crystal & space group & system & theory & formation energy [eV/atom] \\
\hline
Ba-Sr-Pd-Pt compound Ba$_4$Sr$_6$PdPt & Pmmn & 2/2 superlattice & DFT-r2SCAN & -0.29 \\